Computed values

ordered InSe0.25S0.75 in Pm, No. 6 / DD-RSH-CAM with spin-orbit coupling / calculated bandgap: 1.77 eV
Ca2AlSbO6 in P2_1/c, No. 14 / r2SCAN meta-GGA / volumetric mass density: 4.90 g/cm3 / signed distance to the hull of all other phases (positive above): -11 meV/atom / atomization energy per atom: 5.53 eV per atom